- m-hafnium dioxide, (W_{Hf} + Mg_{Hf}) complex, charge -1, spin 1/2, about C1 symmetry, nucleus: Hf with 7 O at 2.04 to 2.23 Å, 3.42 Å from the atom with the most spin: PBEsol on HSE06 geometries Voronoi atomic spin population ρ 0.007 electrons